Computed values

- InGa4As3Sb2 (R3m): OFR2 formation energy -0.26 eV per atom
- K2 Mg1 S4 Si1 (I4̄2m, No. 121): HSE06 hybrid DFT formation energy -1.28 eV per atom
- ZnInAsSe (R3m): r2SCAN meta-GGA formation energy -0.57 eV per atom
- Br3 Cl2 Nb1 Rb2 Se1 (Fmm2, No. 42): mBEEF formation energy -1.59 eV per atom
- BaAgAuF6 (C2): SevenNet-l3i5 (machine-learned potential) formation energy -2.03 eV per atom
- Cu2 Hg1 S2 Se2 Si1 (Fmm2, No. 42): DFT (PBEsol) formation energy -0.35 eV per atom
- CsBrCl2 (R-3m): DFT-LDA (remark: doubtful: it includes the strain energy of another functional's geometry) formation energy -1.36 eV per atom
- C4 Mo1 Ti2 Zr1 (Pmmm, No. 47): HSE06 hybrid DFT (remark: doubtful: it includes the strain energy of another functional's geometry) formation energy -0.72 eV per atom
- B2 In3 P4 Sb1 (R3m, No. 160): SCAN+rVV10 (remark: doubtful: it includes the strain energy of another functional's geometry) formation energy 0.08 eV per atom
- ordered CsSnP₀.₅Sb₀.₅ (P3m1, No. 156): DFT-LDA formation energy -0.34 eV per atom
- B2 Ir1 Rh1 Sr1 (I4̄m2, No. 119): HSE06 hybrid DFT formation energy -0.67 eV per atom
- ordered TlGaS₁.₅Te₀.₅ (P3m1, No. 156): rVV10 formation energy -0.31 eV per atom